A freestanding NW (wire axis ∥ [111], D = 0.56 nm) of RuSi (ruthenium monosilicide) (Pm$\bar{3}$m) (10 atoms per unit cell, composition Ru$_5$Si$_5$) was studied in PBEsol on rescaled r2SCAN geometries, where its highest atom-resolved magnetic moment equals 0.28 Bohr magnetons, its lowest site magnetic moment (largest moment taken as positive) equals -0.01 Bohr magnetons and its net magnetic moment per 10-atom cell (sum of atomic moments) equals 0.92 Bohr magnetons.